formula  case  functional  remark  result
Sb(0001)/MoN-terminated δ-MoN-structured MoN(11−20)  -  r2SCAN+rVV10  -  work of separation 1.30 J m⁻²; work of adhesion (capped at twice the metal surface energy) 0.60 J m⁻²; wetting angle θ 0 degrees; interfacial spacing d 2.33 Å
Pnma YScO3(001)/Im-3m Fe(110)  -  r2SCAN+rVV10  an idealized interface; this method failed its lab check  high-frequency (clamped-ion) inverse interface capacitance -1.3 m²/F; extra SiO₂-equivalent thickness with electronic screening only -0.5 Å
Ag(111)/niobium monoxide-structured NbO(110)  -  r2SCAN+rVV10  -  work of separation 2.06 J m⁻²; work of adhesion (capped at twice the metal surface energy) 2.06 J m⁻²; wetting angle θ 48 degrees; interfacial spacing d 2.30 Å
Im-3m Ta(100)/I4/mmm Ca4As2O(001)  -  r2SCAN+rVV10  -  minimum interfacial distance 3.06 Å; interfacial dipole shift 2.36 eV
Pnma HfSi(001) on P6322 SrTa4O11(11-22)  -  r2SCAN+rVV10  -  minimum interfacial distance 1.99 Å; interfacial dipole shift -0.18 eV
Ni(001)/Ga2O3(010) (β-gallia type)  -  r2SCAN+rVV10  this method failed a lab check: a work of adhesion's change between two substrates  work of separation 2.52 J m⁻²; work of adhesion (capped at twice the metal surface energy) 2.52 J m⁻²; wetting angle θ 98 degrees
interstitial Cl at the Mo(110)/4H-SiC(0001) interface  1.22×10¹⁴ atoms/cm²  r2SCAN  another sort of site lies lower; the contact is strongly strained; an idealized interface; this method failed its lab check on Si and Ge  segregation energy from bulk 4H-SiC -7.49 eV; interfacial segregation energy (Mo bulk reference) -4.55 eV; partitioning energy of the impurity in molybdenum relative to the interior of 4H-SiC -2.94 eV
P63/mmc Ta2GaC(0001)/R-3m Bi(0001)  -  r2SCAN+rVV10  -  work of separation 1.67 J m⁻²; minimum interfacial distance 2.80 Å; contact potential difference Φ(film) − Φ(substrate) 1.07 eV
Pm-3m LiTl(110)/Pnma LaScO3(001)  -  r2SCAN+rVV10  -  minimum interfacial distance 1.79 Å; interfacial dipole shift 0.82 eV
P-3m1 MgBe2N2(10-11) on P42/mnm MgF2(101)  -  r2SCAN+rVV10  -  work of separation 0.79 J m⁻²; minimum interfacial distance 1.67 Å; interfacial dipole shift -0.09 eV
Pm-3m NbIr3(100)/R-3m HgIn(01-12)  -  r2SCAN+rVV10  -  work of separation 3.30 J m⁻²; minimum interfacial distance 2.70 Å; contact potential difference Φ(film) − Φ(substrate) 0.97 eV
Pb on GaSb(110)  -  r2SCAN  -  interface energy per unit area 0.47 J m⁻²
a-HfO2 with a crystalline Ta3HfC4 overlayer, interfacial oxygen 7 nm⁻²  -  r2SCAN with HSE06 band edges  a learned potential made the glass; doubtful  Schottky barrier to the valence band 3.964 eV
a-LaO1.09N0.27 on a GaN substrate  -  r2SCAN  a learned potential made the glass  mass density of the insulator 5.848 g/cm³; electronic contribution to the insulator's dielectric constant 4.735
R-3m Ba3Nb2O8(0001) on 6H SiC(0001)B  -  r2SCAN+rVV10  -  work of separation 1.89 J m⁻²; minimum interfacial distance 1.66 Å
Pm-3n Nb3Au(111)/P21/m V2O5(001) interface  -  r2SCAN+rVV10 with HSE06 band edges  this method failed a lab check: a barrier's change between two metals on one substrate  Schottky barrier to the conduction band 0.27 eV; Schottky barrier to the valence band 2.56 eV
Tl in place of Ge or Si at the interface of Si0.75Ge0.25 on Si(001)  1.69×10¹⁴ per cm²  r2SCAN  the alloy is an ordered stand-in  energy with respect to the main interfacial site when replacing Si in the silicon interior 0.12 eV; relative energy ΔE (Si site, Si atomic layer 6, main interface site = 0) 0.12 eV; energy at the substitutional site in the third Si atomic layer relative to the main interface site 0.08 eV; solute energy relative to the main interface site (Si site, second atomic layer on the Si side) 0.07 eV; energy on the substitutional site in the first atomic layer of Si relative to the main interface site 0.10 eV; energy on the Si site in the first atomic layer of Si0.75Ge0.25 relative to the main interface site 0.04 eV
Aea2 Si2CN4(100)/Fm-3m Al(111)  -  r2SCAN+rVV10  an idealized interface; this method failed its lab check  high-frequency (clamped-ion) inverse interface capacitance -2.2 m²/F; extra SiO₂-equivalent thickness with electronic screening only -0.8 Å
Pm-3m NbRh3(100)/F-43m TiCoSb(100) interface  -  r2SCAN+rVV10 with HSE06 band edges  this method failed a lab check: a barrier's change between two metals on one substrate  Schottky barrier to the conduction band 0.66 eV; Schottky barrier to the valence band 0.74 eV
Fm-3m ZrC(100)/P-4m2 AlInP2(100) [zincblende (110)] interface  -  r2SCAN+rVV10 with HSE06 band edges  this method failed a lab check: a barrier's change between two metals on one substrate  Schottky barrier to the conduction band 0.34 eV; Schottky barrier to the valence band 1.84 eV
Ni3Sb on Si(111)  -  r2SCAN with HSE06 band edges  this method failed its lab check  Schottky barrier to the conduction band 0.61 eV; Schottky barrier to the valence band 0.51 eV
P213 ZrOS(110) on Pnma SrHfO3(001)  -  r2SCAN+rVV10 with HSE06 band edges  -  valence-band offset (film minus the substrate) 1.69 eV; conduction-band offset (film minus the substrate) -0.57 eV
P4/nmm LaOF(001) on Im-3m Fe(100)  -  r2SCAN+rVV10  an idealized interface; this method failed its lab check  static (relaxed-ion) inverse interfacial capacitance 0.2 m²/F; EOT increase with ions allowed to relax 0.1 Å
As dissolved in Au  -  r2SCAN  -  rate of change of γ_SF with solute content -5.229 mJ/m² per at.%; stacking fault energy of the pure metal 32.428 mJ/m²; volume increase per atom of solute in solid solution 2.737 Å3
TiSi2 on top of 4H-SiC(0001)  -  r2SCAN  -  interface energy per unit area 2.33 J m⁻²
ZrSeS on MoS2  -  r2SCAN+rVV10 with HSE06 band edges  -  conduction-band offset (top layer minus the bottom layer) -0.704 eV
Pnma Cr3C2(100)/P63/mmc CuScO2(11-20)  -  r2SCAN+rVV10  this method failed a lab check: work of separation  work of separation 2.01 J m⁻²
P2/c ScTaO4(11-1)/Pmn21 AgCu2PS4(010)  -  r2SCAN+rVV10  -  work of separation 0.60 J m⁻²; minimum interfacial distance 2.02 Å; interfacial dipole shift -0.08 eV
V on top of Cd2SeTe(110)  -  r2SCAN  -  interface energy per unit area 0.31 J m⁻²
IrO2(110)/ML arsenene contact  -  r2SCAN+rVV10  the sheet didn't stay whole  W_ad (unrelaxed) 1.572 J m⁻²; height of the monolayer above the substrate surface 1.47 Å; contact work function 5.972 eV; ΔE_vac on adding the sheet -1.616 eV
P6/mmm SrAg5(0001)/I-42m NiSi3P4(101)  -  r2SCAN+rVV10  this method failed a lab check: work of separation  work of separation 1.76 J m⁻²
In0.4375Al0.5625As/In0.25Al0.75As0.875Sb0.125 on InP(001)  -  HSE06 + SOC  -  conduction-band offset (second layer minus the first layer) 0.233 eV; valence-band offset (first layer minus the second layer) -0.106 eV; theoretical E_g(first layer) 1.528 eV; theoretical E_g(second layer) 1.655 eV